Simulation summary

formula & system & functional & remark & thermochemical threshold at 0 K [eV] \\
\hline
gas-phase dissociative electron attachment e⁻ + Al(NMe2)2 → Al(NMe2) + NMe2⁻ & - & B2GP-PLYP-D3(BJ)//ωB97X-D3(BJ) & not checked against measurements & 1.55 \\
gas-phase SnCl₂(NH₂)⁺ production via e⁻ + SnCl₂(NH₂)₂ → SnCl₂(NH₂)⁺ + NH₂ + 2e⁻ & - & B2GP-PLYP-D3(BJ)//ωB97X-D3(BJ) & not checked against measurements & 11.00 \\
dissociative electron attachment to gas-phase SnOBr₂ yielding O⁻ and SnBr₂ & - & r²SCAN-D4//ωB97X-D3(BJ) & not checked against measurements & 1.06 \\
dissociative electron attachment to gas-phase WO₂Cl yielding Cl⁻ and WO₂ & - & ωB97M-V//ωB97X-D3(BJ) & not checked against measurements; spin-contaminated & 1.26 \\
gas-phase ion-pair formation e⁻ + Mg(NEt2)(OH) → Mg(NEt2)⁺ (rearranged) + OH⁻ + e⁻ & - & PBE0-D3(BJ)//ωB97X-D3(BJ) & not checked against measurements & 9.53 \\
gas-phase dissociative electron attachment e⁻ + SnMe3(NH2) → SnMe2(NH2) + CH3⁻ & - & PBE0-D3(BJ)//ωB97X-D3(BJ) & not checked against measurements & 2.83 \\
the gas-phase dissociative electron attachment e⁻ + TeCl(OiPr) → TeCl⁻ + OiPr & - & B2GP-PLYP-D3(BJ)//ωB97X-D3(BJ) & not checked against measurements & 0.09 \\
gas-phase dissociative ionization e⁻ + Ta(O)Me3 → Ta(O)Me2⁺ + CH3 + 2 e⁻ & - & ωB97M-V//ωB97X-D3(BJ) & not checked against measurements & 10.86 \\
gas-phase dissociative ionization e⁻ + HfMe4 → HfMe3 + CH3⁺ + 2 e⁻ & - & ωB97M-V//ωB97X-D3(BJ) & not checked against measurements & 13.32 \\
gas-phase dissociative electron attachment e⁻ + CuCp(NCMe) → CuCp⁻ + MeCN & NCMe: acetonitrile & r²SCAN-D4//ωB97X-D3(BJ) & not checked against measurements; a structure keeps a stray imaginary mode & 0.85 \\
dissociative ionization of gaseous FeBr(CO) into Fe(CO) + Br⁺ + 2 e⁻ by electron impact & - & r²SCAN-D4//ωB97X-D3(BJ) & not checked against measurements; a ground state's spin is unsure & 16.12 \\
the gas-phase dissociative electron attachment e⁻ + SeS2 → SeS⁻ + S & - & B2GP-PLYP-D3(BJ)//ωB97X-D3(BJ) & not checked against measurements & 0.32 \\
the gas-phase dissociative electron attachment e⁻ + SiH2=NH → SiH2N + H⁻ & parent molecule: silanimine & PBE0-D3(BJ)//ωB97X-D3(BJ) & not checked against measurements & 3.92 \\
gas-phase dissociative electron attachment e⁻ + Co(CO)(NO)(NCMe) → Co(CO)(NCMe)⁻ + NO & NCMe: acetonitrile & ωB97M-V//ωB97X-D3(BJ) & not checked against measurements; spin-contaminated; a ground state's spin is unsure & 1.14 \\
formation of the SnHF₂⁺/H⁻ ion pair in electron collisions with free SnH₂F₂ molecules & - & ωB97M-V//ωB97X-D3(BJ) & not checked against measurements & 11.24 \\
gas-phase dissociative electron attachment e⁻ + InH2(NEt2) → InH(NEt2) + H⁻ & - & B2GP-PLYP-D3(BJ)//ωB97X-D3(BJ) & not checked against measurements & 2.42 \\
the gas-phase dissociative ionization e⁻ + In(CH2SiMe3)Cl2 → InCl2 + CH2SiMe3⁺ (rearranged) + 2 e⁻ & - & r²SCAN-D4//ωB97X-D3(BJ) & not checked against measurements & 9.06 \\
gas-phase dissociative electron attachment e⁻ + InH2(NMe3) → InH(NMe3)⁻ (as loosely held pieces) + H & - & B2GP-PLYP-D3(BJ)//ωB97X-D3(BJ) & not checked against measurements & 1.75 \\
gas-phase dissociative ionization e⁻ + AlCl(NHtBu) → Al(NHtBu) + Cl⁺ + 2 e⁻ & - & PBE0-D3(BJ)//ωB97X-D3(BJ) & not checked against measurements & 16.43 \\
gas-phase dissociative ionization e⁻ + Nb(NtBu)F → NbF + NtBu⁺ (rearranged) + 2 e⁻ & - & PBE0-D3(BJ)//ωB97X-D3(BJ) & not checked against measurements & 11.12 \\
formation of the TaCl₂⁺/Cl⁻ ion pair in electron collisions with free TaCl₃ molecules & - & PBE0-D3(BJ)//ωB97X-D3(BJ) & not checked against measurements; a ground state's spin is unsure & 8.99 \\
formation of the Sn(NH₂)₃⁺/Cl⁻ ion pair in electron collisions with free SnCl(NH₂)₃ molecules & - & B2GP-PLYP-D3(BJ)//ωB97X-D3(BJ) & not checked against measurements; a structure keeps a stray imaginary mode & 6.94 \\
gas-phase dissociative ionization e⁻ + InMe2(hfac) → InMe(hfac)⁺ + CH3 + 2 e⁻ & hfac: hexafluoroacetylacetonato & r²SCAN-D4//ωB97X-D3(BJ) & not checked against measurements & 9.30 \\
the gas-phase dissociative ionization e⁻ + SiCl3(NCO) → SiCl3 + NCO⁺ + 2 e⁻ & - & r²SCAN-D4//ωB97X-D3(BJ) & not checked against measurements & 16.57 \\